Calculated properties

transition-state theory on ωB97M-V//r2SCAN+rVV10 run on methylated amorphous SiO₂ with 2.8 Si-CH₃/nm² and 1.4 OH/nm² (model of SiOCH), reaction O-H* + Ru(EtCp)2 → O-Ru(EtCp)* + EtCpH (Ru(EtCp)2 = bis(ethylcyclopentadienyl)ruthenium) at a full inhibitor layer of butyltrihydroxysilane (bound by Si(nBu)(OH)3 → SiC4H11O3* + H*; 2.8 per nm²), 1.45 nm² cell, gas at 10 Pa (remark: not checked against measurements; a higher saddle may lie on the way; a lower path may exist; one patch of a glass that a learned potential made; the slab may have a lower form; with estimated vibrations) finished: log10(r_net / s⁻¹) per site at 150 °C, competing reactions neglected = -37.5, log10(r_net / s⁻¹) per site at 250 °C, competing reactions neglected = -30.6, log10(r_net / s⁻¹) per site at 350 °C, competing reactions neglected = -25.9
ωB97M-V/SMD//B3LYP-D4 run on Al–O bond cleavage in Al(OH)₂(H₂O)-OAl(OH)₂(H₂O) (Al₂O₃ cluster model) by acetic acid in aqueous solution, 3 further explicit waters, etchant at 1 mol/L, a path on which the metal first binds the new group (remark: this method missed its lab check; includes the metal's uptake of water; the metal may hold too few waters; forms with a further bridge, which can be much lower, were left out) finished: electronic energy ΔE of the prereaction complex referenced to the free reactants = -79.8 kJ mol⁻¹, electronic energy change from the isolated reactants to the first TS (aluminum–oxygen bond formation and hydrogen transfer) = -68.2 kJ mol⁻¹, electronic energy change from separated reactants to the intermediate in which the metal has gained a ligand other than water and the bond is still intact = -119.3 kJ mol⁻¹, electronic energy of the aluminum–oxygen bond cleavage transition state (TS2) referenced to the infinitely separated reactants = -59.1 kJ mol⁻¹, ΔEel(separated reactants → product complex) = -78.6 kJ mol⁻¹
r2SCAN+rVV10 run on m-HfO₂ (-111) slab in vacuum (P21/c, 5 cation layers), with 3 H2O taken up on each face per 44 Å² cell (remark: not checked against measurements) finished: mean cation–O bond length for 3-coordinate O at the surface = 2.11 Å, Bader partial charge averaged over surface oxygen atoms bridging 3 cations = -1.31 e, mean cation–O bond length for 4-coordinate O at the surface = 2.17 Å, Bader partial charge averaged over surface oxygen atoms bridging 4 cations = -1.35 e, mean OH–cation bond distance for surface OH with 1 cation neighbour = 2.19 Å, net Bader charge averaged over surface OH units each bonded to 1 metal ion = -0.70 e
DFT-r2SCAN run on amorphous form of InGaZnO₄, O atom (bonded to 3 In and 1 Ga; 2.58 Å from the defect) at an O vacancy (charge +2; the missing O was bonded to 3 In and 1 Zn; nearest metals In at 2.2 Å, Zn at 2.3 Å, In at 2.4 Å, In at 2.6 Å and Ga at 3.1 Å) (remark: such values missed their lab check; a learned potential made the glass) finished: C_Q (e²qQ/h) of ¹⁷O = -0.77 MHz, EFG tensor asymmetry = 0.79